{"compound": "ZrTiWSi6", "space_group": "P2", "method": "DFT-r2SCAN", "shortest W nearest-neighbour distance [Å]": 2.570, "distance from tungsten to the furthest atom in its first coordination sphere [Å]": 2.795}
{"compound": "NaBeSb", "space_group": "No. 194", "system": "(0001) in-plane biaxial strain of -0.8%", "method": "GW (G0W0 from PBE)", "calculated bandgap energy [eV]": 1.40}